crystal & space group & case & functional & result \\
\hline
pyrite-type SnO2 & Pa-3 & (312) surface & DFT-r2SCAN & specific surface energy 1.58 J/m^2 \\
CdZn3SeS3 & R3m & (01-12) surface & DFT-r2SCAN & specific surface energy 0.45 J/m^2 \\
LiScSiO4 & Pnma & - & DFT-HSE06 & enthalpy of formation -3.12 eV atom⁻¹ \\
kesterite-type ZnCu$_{2}$SiSe$_{4}$ & - & - & DFT-HSE06 & magnetic moment per atom 0.00 μB/atom \\
YSbO$_{3}$ & R-3 & - & r2SCAN+rVV10 & shear modulus G 23 GPa; elastic modulus 56 GPa \\
VLi$_{3}$O$_{4}$ & I-42m & - & DFT-r2SCAN & theoretical density 2.69 g/cm³; signed distance to the hull of all other phases (positive above) 17 meV per atom; cohesive energy 5.13 eV atom⁻¹ \\
Sn$_{5}$Rh$_{2}$MnRb$_{3}$O$_{16}$ & P-1 & - & DFT-r2SCAN & theoretical density 4.95 g/cm³; signed distance to the hull of all other phases (positive above) 23 meV per atom; cohesive energy 4.61 eV atom⁻¹ \\
RuB & I4$_{1}$md & - & DFT-r2SCAN & magnetic moment per atom 0.00 μB/atom \\
Cu6SnSi2S9 & Cc & - & the study of doping limits (r2SCAN, against HSE06's band edges) & n-type pinning energy below the CBM 0.47 eV \\
AlHgCa$_{2}$ & Fm-3m & - & DFT-r2SCAN & magnetic moment per atom 0.00 μB/atom \\
Ta$_{5}$LiO$_{13}$ & Pmc2$_{1}$ & - & DFT-r2SCAN & average volume per atom 11.7 Å³/atom \\
Ba$_{8}$Hf$_{8}$O$_{25}$ & Pmmm & - & DFT-r2SCAN & average volume per atom 14.4 Å³/atom \\